Simulation summary

Q: What does HSE06 give for AgRh$_{5}$Se$_{8}$ in I$\bar{4}$m2?
A: The density of states N(E) averaged over approximately E$_{F}$ ± 0.4 eV is 0.423 states/eV per atom.

Q: What does N12 give for ordered Ga$_{0.5}$Al$_{0.5}$As$_{0.75}$Sb$_{0.25}$ in Cmm2?
A: The computed energy band gap is 0.45 eV.

Task: estimate the r²SCAN result for Mg substituting for Zr (6-fold site) in hexagonal ZrO in P-62m (1 in 18).
Answer: ΔE$_{sub}$ 1.51 eV

Task: estimate the HSEsol result for the ZrIrCuAl (110) surface in F$\bar{4}$3m (8.9 Å slab) (remark: doubtful: it includes the strain energy of another functional's geometry).
Answer: E$_{surf}$ 1.85 J m-2